DFT (PBEsol) run on SnSb, (100) film, about 15 Å thick, with Si for the outermost Sn (remark: doubtful) finished: electronic DOS in a window of about ±0.2 eV centered on the Fermi energy = 0.384 states/eV per atom
DFT (PBEsol) run on NiCu3 in Pmmm, no. 47 (remark: doubtful) finished: electronic DOS in a window of about ±0.2 eV centered on the Fermi energy = 0.533 states/eV per atom
PW91 run on Ga2CO in P3m1, (11-20) surface, 9.9 Å film finished: electronic DOS in a window of about ±0.2 eV centered on the Fermi energy = 0.081 states/eV per atom
WC run on CoFe, slab model of the (010) surface, around 12 Å thick, {110} surface in the parent cubic setting finished: electronic DOS in a window of about ±0.2 eV centered on the Fermi energy = 0.960 states/eV per atom, spin polarisation of the electronic states near the Fermi level = -61.19 %, largest atomic spin magnetic moment = 2.754 μB
DFT (r2SCAN) run on PbBi (110) in P4/mmm, no. 123, t_film = 5.0 Å finished: electronic DOS in a window of about ±0.2 eV centered on the Fermi energy = 0.441 states/eV per atom
DFT (PBE) run on TiMoAl6 (010) in C2/m, no. 12, t_film = 5.7 Å finished: electronic DOS in a window of about ±0.2 eV centered on the Fermi energy = 0.638 states/eV per atom
DFT (r2SCAN) run on AuCu5, slab model of the (001) surface, ~13 Å thick ({111} of the parent cubic lattice), outermost Cu replaced by Zn (remark: doubtful) finished: electronic DOS in a window of about ±0.2 eV centered on the Fermi energy = 0.336 states/eV per atom
PBE+D3(BJ) run on Mo4S3Te5 in Pm, no. 6, 2D form, 2L finished: electronic DOS in a window of about ±0.2 eV centered on the Fermi energy = 0.331 states/eV per atom
DFT (LDA) run on KPtS6I in P312, no. 149 (remark: doubtful: the average over energy may be far from the value at the Fermi level itself, and can even change the other way) finished: electronic DOS in a window of about ±0.2 eV centered on the Fermi energy = 0.797 states/eV per atom
DFT (LDA) run on PtNiGe2 in P21/m finished: electronic DOS in a window of about ±0.2 eV centered on the Fermi energy = 0.352 states/eV per atom
DFT (PBEsol) run on Co2Pd, slab model of the (110) surface, ~7 Å thick ({100} of the parent cubic lattice), outermost Pd replaced by Ir finished: electronic DOS in a window of about ±0.2 eV centered on the Fermi energy = 1.281 states/eV per atom, spin polarisation of the electronic states near the Fermi level = -53.90 %, largest atomic spin magnetic moment = 1.851 μB
r2SCAN+rVV10 run on PdAsSe (110) in P2_13, no. 198, t_film = 8.6 Å finished: electronic DOS in a window of about ±0.2 eV centered on the Fermi energy = 0.410 states/eV per atom
DFT (LDA) run on TaNbSe8 (100) in P422, no. 89, t_film = 6.0 Å finished: electronic DOS in a window of about ±0.2 eV centered on the Fermi energy = 0.459 states/eV per atom
DFT (PBEsol) run on AgCuIn4 in I422, (100) surface, 10.2 Å film (remark: doubtful) finished: electronic DOS in a window of about ±0.2 eV centered on the Fermi energy = 0.453 states/eV per atom
DFT (PBEsol) run on HfTiSi4 (001) in P2/c, no. 13, t_film = 6.3 Å finished: electronic DOS in a window of about ±0.2 eV centered on the Fermi energy = 0.436 states/eV per atom
WC run on ZrCuSiAs in P4/nmm, no. 129 finished: electronic DOS in a window of about ±0.2 eV centered on the Fermi energy = 0.174 states/eV per atom